Simulation summary

HfTaS2Te2 (P3m1), neutral tantalum-on-tellurium antisite defect (Ta_Te) (next to 3 Ta), 24-atom supercell, referenced to the pure elements; vdW-DF-C09 (remark: doubtful: it includes the strain energy of another functional's geometry); E_f: 3.0 eV